Calculated properties

Compound; Symmetry; Method; Film's extinction coefficient k at 193 nm; Film's refractive index n at 193 nm; Thickness for an optical density of 3 at 193 nm [nm]
CaPdBi2; P4/nmm, no. 129; r2SCAN, with independent particles; 1.65; 1.50; 66